DFT results

Task: estimate the HSE06 result for Hf replacing In, plus added H, near the interface of an amorphous HfO2 layer on amorphous In2O3 (depth in a-In2O3 = 3.0 Å, relative to interface 1) (remark: one site in one model; not checked against measurements).
Answer: H binding energy relative to interstitial H 4.9 Å into a-In2O3, positive if bound, EF at the CBM of a-In2O3 -0.20 eV